Computed values

| crystal | space group | case | method | computed E_g^dir [eV] |
|---|---|---|---|---|
| C7H5NO5 | P-1 | -1.5% biaxial strain in the (001) plane | r²SCANh | 3.405 |